First-principles data

oxidation by aqueous peracetic acid (PAA) of the Ge–Ge bond in germanium modeled as a GeH₂(GeH₃)–GeH₃ cluster (3 further explicit waters, etchant at 1 mol/L, one-step oxidation) was studied in ωB97M-V/SMD//B3LYP-D4 (remark: this method missed its lab check; probably too high, as this functional overestimates saddles with a long O-O bond; ωB97M-V's barriers for Ge and SiGe are far above those from measured etch rates), where its implicit solvation term in ΔG‡ (25 °C) equals -15.2 kJ/mol, its ZPE correction to the activation free energy at 25 °C equals -1.5 kJ/mol and its thermal enthalpy correction to ΔG‡ (excluding ZPE) at 25 °C equals 4.3 kJ/mol.